Simulation summary

Zr3NbBi (C2/m) | r2SCAN meta-GGA | mean Bader basin volume (Zr) 19.7 Å³ | mean Bader basin volume (Nb) 24.3 Å³ | mean Bader basin volume (Bi) 31.1 Å³
In2SnTe (I-42d) | r2SCAN+rVV10 | mean Bader charge (In) 0.45 e | mean Bader charge (Sn) -0.23 e | mean Bader charge (Te) -0.67 e
LaIrAl2 (#63) | r2SCAN meta-GGA | elastic constant (C11) 180 GPa | elastic constant (C12) 64.3 GPa | elastic constant (C13) 85.2 GPa | elastic constant (C22) 89.1 GPa | elastic constant (C23) 61.5 GPa | elastic constant (C33) 132 GPa
Zr2MnFe3 (#166) | r2SCAN meta-GGA | net magnetic moment 1.18 μB/atom